Calculated properties

We ran r2SCAN on Ba2Ca3Pt2 (space group C2/m, #12) and found that its principal component of the electric field gradient at the barium site is -6.43 ×10²¹ V/m², its asymmetry parameter of the electric field gradient at Ba is 0.53, its Ba NQCC (absolute value) is 36.7 MHz and its highest Ba NQR frequency is 19.2 MHz.
When Ba2CuMgCr2F14 (space group C2/c) is calculated with r²SCAN+U, the avg. Bader vol. (Ba) is 22.9 Å³, the avg. Bader vol. (Cu) is 9.0 Å³, the avg. Bader vol. (Mg) is 5.1 Å³, the avg. Bader vol. (Cr) is 7.4 Å³ and the avg. Bader vol. (F) is 13.2 Å³.